Formula, System, Method, Remark, Result
"thermal ALD of RhSi on Si-terminated MnP-type RhSi(011) (axes b < a < c) from Rh(C2H4)2Cp, then SiH4, then H2", "doses: 10 Pa for 2 s then 100 Pa for 10 s then 100 Pa for 10 s, with 5 s purges", a mean-field microkinetic model on r²SCAN+rVV10//rev-vdW-DF2 (worse than guessing on published processes), "this model missed its lab check; the model has no sink for the precursor's carbon, so any that stays limits growth; self-limited growth", net Rh loading per cycle at T = 400 °C 3.1 atoms/nm²; net Si loading per cycle at T = 400 °C 4.1 atoms/nm²
"two-step thermal ALD of Rh on Rh(111), with a [RhCl(PF₃)₂]2 dose followed by a H₂O dose", "doses: 10 Pa for 2 s then 100 Pa for 10 s, with 5 s purges", a mean-field microkinetic model on rev-vdW-DF2 (worse than guessing on published processes), "this model missed its lab check; no growth of Rh, with solid RhO2 favoured; that may be false, as this functional puts deposition too far uphill", net Rh loading per cycle at T = 300 °C 0.00 atoms/nm²